Calculated properties

With rev-vdW-DF2//r2SCAN+rVV10, we obtain for the reaction Hf(NMe2)4 → C8H23HfN4* + H* (by C-H scission, on the surface's metal atoms; Hf(NMe2)4 = tetrakis(dimethylamido)hafnium) on TiN (100), bare (surface cell area 1.16 nm²) (remark: r2SCAN+rVV10 missed its lab check on barriers; crowded by its periodic images) an activation barrier (from the adsorbed state) of 1.01 eV and a transition-state energy (relative to the separated reactants) of -1.50 eV.

Calculations on Ge on Ga's site at the prismatic stacking fault on (11-20) in GaN in P63mc (with a shift of 1/2[1-101], charge +1) with HSE06 on r2SCAN geometries (remark: not checked against measurements) yield a segregation energy (on the site nearest the fault plane, negative if bound) of 0.036 eV and a segregation energy (on the lowest site near the fault, negative if bound) of -0.122 eV.

Calculations on the gas-phase dissociative ionization e⁻ + Ru(CO)4(CNMe) → Ru(CO)4 + CNMe⁺ + 2 e⁻ (CNMe: methyl isocyanide) with PBE0-D3(BJ)//ωB97X-D3(BJ) (remark: not checked against measurements) yield a thermochemical threshold energy at 0 K of 12.90 eV.

Calculations on a surface O atom (bonded to 2 H and Al; donating an H bond to Cl; 0.2 Å below the adsorbate-free surface's top heavy atom) beside reacted SiMe3Cl (split into C3H9Si (on O) and Cl (with no bond to the surface)) on amorphous Al2O3 with 7.2 OH per nm² (coverage 0.90 per nm²) with r2SCAN+rVV10 (remark: one small patch, and a learned potential made the glass; the surface is metastable, as it has a lower form; other products may be lower) yield a shortest bond length O-H of 0.97 Å, a longest bond length O-H of 1.02 Å, a bond length O-Al of 1.89 Å and a hydrogen-bond length from H to its acceptor (donated to Cl) of 1.87 Å.

With r2SCAN+rVV10, we obtain for a vacuum-separated HfO₂ (001) slab containing 2 cation planes and constructed from the non-centrosymmetric orthorhombic structure (space group Pca2_1) (polar c axis, bare surfaces, positive and negative faces defined by the polarization before relaxation) (remark: not checked against measurements; the film left that phase as it relaxed, and what it became depends on the search) a mean bond length of O bound to 2 cations (at the polarization's negative face) of 2.00 Å, a mean Bader charge of O bound to 2 cations (at the polarization's negative face) of -1.28 e, a mean bond length of O bound to 3 cations (at the polarization's negative face) of 2.07 Å and a mean Bader charge of O bound to 3 cations (at the polarization's negative face) of -1.30 e.

Calculations on a stack of two identically oriented MoS₂ monolayers gliding from the AbA BcB to the AbA CaC arrangement (site order: bottom to top, uppercase = anion) with DFT-LDA (remark: not checked against measurements) yield a lattice constant (fixed at the lone layer's) of 3.120 Å, a change in the electrostatic potential step (vacuum above minus below) of 168.2 mV, a switchable 2D polarization (half the magnitude of the change in the vertical dipole per area) of 0.744 pC/m, a sliding barrier of 19.56 meV per unit cell, a sliding barrier per area of 2.320 meV/Å² and a peak interlayer shear stress of 662 MPa.

With scalar-relativistic PBE0, we obtain for a two-atom system of uncharged As and Ru in free space (lowest-lying state found, classical elastic scattering, repulsive part of the interaction, vs. relative kinetic energy) (remark: not checked against measurements) a momentum-transfer cross section (at 100 eV) of 4.38 Å², a momentum-transfer cross section (at 300 eV) of 2.82 Å², a momentum-transfer cross section (at 1000 eV) of 1.52 Å² and a momentum-transfer cross section (at 3000 eV) of 0.816 Å².

Calculations on the O_{N}-v_{N} associate in wurtzite AlN (charge -1, spin 1/2, about Cs symmetry, nucleus: Al with 4 N at 1.86 to 1.90 Å, 5.2 Å from the atom with the most spin, mean of 2 alike) with r2SCAN on HSE06 geometries (remark: the sign means little, as η is near 1) yield a quadrupole coupling eQVzz/h of ²⁷Al of 2.33 MHz.